Calculated properties

transition-state theory on rev-vdW-DF2//r2SCAN+rVV10 predicts that tricarbonyl(trimethylenemethane)ruthenium adsorbed on a full inhibitor layer of (dimethylamino)trimethylsilane (bound by SiMe3(NMe2) → SiC5H14N* + ½ H2; 1.8 per nm²), less one molecule per cell, on clean (111) surface of platinum (in-plane cell area 1.67 nm², pressure of the gas 10 Pa) (remark: not checked against measurements; with estimated vibrations) has a log10 θ_eq of the intact molecule at 250 °C, neglecting reactions of 0.0.